Computed values

Within GFN1-xTB (tight binding), a neutral W-on-Se antisite (site 2 of 3) in NbWSSe3 (P3m1) (24-atom cell) is found to have a density of states within about 0.4 eV of the Fermi energy of 0.602 states/eV per atom. TiNbO$_4$ (No. 119) was studied in HSEsol, where its largest on-site spin moment equals 0.489 μ_B. The (100) surface of LiFeAs (P4/nmm) (5.7 Å film) was studied in revPBE, where its theoretical E$_g$ equals 0.0 eV. The (110) facet of Ni (nickel) (No. 225) (t$_{film}$ = 11.0 Å) was studied in GGA-PBEsol, where its specific surface energy equals 2.7 J/m². When Ni (Fm-3m) is measured, the mean surface energy is 2.28 J/m² (crystal-vapor). Within LDA, a (001)-oriented PdCu$_3$As$_2$ surface (No. 115) (t$_{film}$ = 11.8 Å) is found to have a specific surface energy of 1.0 J/m². Within HSE06, a two-dimensional (2D) nanosheet of CdCl2-type cobaltous chloride (No. 166) (2-layer-thick film) is found to have a valence band maximum below the vacuum level of 8.2 eV. a (110)-oriented LiAg$_2$Cd surface (No. 225) (t$_{film}$ = 6.9 Å) was studied in GGA-PBEsol, where its WF equals 4.0 eV. The (11-20) surface of In2NAs (R3m) (7.7 Å film) was studied in WC, where its conduction band minimum below the vacuum level equals 4.4 eV. a (110)-oriented cubic aluminum monophosphide surface (t$_{film}$ = 13.6 Å) was studied in PBE0@PBE, where its theoretical E$_g$ equals 2.4 eV. Measurements on bulk AlP (F-43m) find a band gap of 2.45 eV (300 K, indirect). Within r²SCAN, yttrium on the lutetium site (Y$_\text{Lu}$) in rock-salt lutetium monosulfide (1 out of 16) is found to have a density of states within about 0.4 eV of the Fermi energy of 0.390 states/eV per atom. Within PW91, the (11-20) surface of LuScSbBi (R3m) (8.6 Å film) is found to have a WF of 4.1 eV. Within PBE+D3(BJ), neutral antisite antimony on the arsenic sublattice (Sb$_\text{As}$) (site 2 of 2) in ordered GaAs$_{0.5}$Sb$_{0.5}$ (No. 25) (pure-element reservoirs, 24-atom supercell) (remark: doubtful: it includes the strain energy of another functional's geometry) is found to have a defect formation enthalpy ΔH$_f$ of 0.3 eV. Within r²SCAN, ScInAlN3 (Cc) is found to have a conduction-band effective mass of 0.44 m_0. Within PBE+rVV10L, 2H-WTe2 (P63/mmc) (remark: doubtful: it includes the strain energy of another functional's geometry) is found to have a formation enthalpy of -0.1 eV per atom. Measurements on WTe2 (Pmn21) find a formation enthalpy of -38 kJ/mol, or -0.131 eV/atom (single crystal, 298.15 K, fluorine combustion calorimetry). a (11$\bar{2}$0)-oriented ordered Ga$_{0.5}$Al$_{0.5}$P surface (No. 160) (t$_{film}$ = 7.7 Å) was studied in PW91, where its conduction band minimum below the vacuum level equals 4.3 eV. a (110)-oriented ordered Sn$_{0.5}$Ge$_{0.5}$ surface (No. 216) (H-passivated thin film, t = 4.4 Å) was studied in rev-vdW-DF2, where its valence band maximum below the vacuum level equals 5.1 eV. orthorhombic zinc germanium dinitride was studied in MACE-MPA-0+D3(BJ) (machine-learned potential), where its formation enthalpy equals -0.3 eV per atom. ordered ZnGeAs$_{0.5}$P$_{1.5}$ (No. 5) was studied in r²SCAN (remark: doubtful), where its conduction-band effective mass equals 0.23 m_0. NbWO$_4$ (No. 65) was studied in PET-MAD-S 1.6 (machine-learned potential), where its V/N equals 11 A^3/atom. a (110)-oriented TiCrH surface (No. 38) (t$_{film}$ = 6.2 Å) was studied in GGA-PBEsol (remark: doubtful), where its specific surface energy equals 2.6 J/m². AlB3Sb3As (R3m) was studied in PET-OMAD-S+D3(BJ) (machine-learned potential), where its V/N equals 19 A^3/atom. ordered Nb$_2$Si$_{0.5}$GeSn$_{1.5}$ (No. 44) was studied in GGA-PBEsol, where its density equals 7.279 g/cc, its nearest-neighbor distance averaged over all atoms equals 2.587 Å, its a-axis lattice constant equals 3.693 Å, its b-axis lattice constant equals 5.190 Å, its c-axis length equals 21.45 Å and its avg. distance from Si to its 4 NNs equals 2.519 Å. Within r2SCAN+D3(BJ), NbW$_3$S$_8$ (No. 6) is found to have an avg. distance from S to its 3 NNs of 2.445 Å. Within CHGNet 0.3.0 (machine-learned potential), the (100) surface of Sn2CGe (Pmn21) (5.8 Å film) is found to have a specific surface energy of 0.6 J/m².